DFT results

| Formula | Symmetry | Functional | Result |
|---|---|---|---|
| LaCrB4 | No. 55 | r2SCAN | mean Bader charge (La) 1.55 e; mean Bader charge (Cr) 0.91 e; mean Bader charge (B) -0.62 e |
| Cs3HIBr | No. 11 | r2SCAN+rVV10 | mean Bader charge (Cs) 0.80 e; mean Bader charge (H) -0.75 e; mean Bader charge (I) -0.82 e; mean Bader charge (Br) -0.84 e |
| Au6AlGe2 | No. 12 | r2SCAN | mean Bader charge (Au) -0.46 e; mean Bader charge (Al) 1.86 e; mean Bader charge (Ge) 0.44 e |
| La4CoAg3 | P4/mmm | r2SCAN | mean Bader charge (La) 1.23 e; mean Bader charge (Co) -1.25 e; mean Bader charge (Ag) -1.23 e |